DFT results

[DFT (r2SCAN)] In2Pt9Sc [P4/mmm]: ωp = 3.94 eV, root mean square (RMS) electron velocity on the Fermi surface = 3.56 ×10⁵ m/s, ρ·λ = 12.4 ×10⁻¹⁶ Ω m², minimum unscreened plasma frequency = 3.47 eV, largest principal plasma frequency = 4.15 eV, resistivity scaling figure of merit ρλ for the best axis = 11.2 ×10⁻¹⁶ Ω m²